DFT results

monoclinic Pd2Se3S (Pc)
functional: rev-vdW-DF2
lattice constant a: 5.863 Å
lattice constant c: 5.770 Å
β of the conventional cell: 90.31 °

WMoSe2Te2 (Pm)
functional: rev-vdW-DF2
lattice constant a: 5.902 Å
lattice constant b: 3.418 Å
lattice constant c: 7.165 Å